Calculated properties

Within PBEsol on HSE06 geometries, a Li_i center in monoclinic HfO2 (charge 0, spin 1/2, about C1 symmetry, nucleus: Hf with 7 O at 2.05 to 2.26 Å and 1 Li at 2.43 Å, with the most spin) (remark: hardly checked against measurements for such a metal; this charge is never the stable one; the orbital term is left out, and may be large; the isotropic part lacks core polarization) is found to have an isotropic ¹⁷⁷Hf hyperfine coupling a of 4.19 MHz and an axial ¹⁷⁷Hf hyperfine coupling b (A∥ = a + 2b) of 7.03 MHz.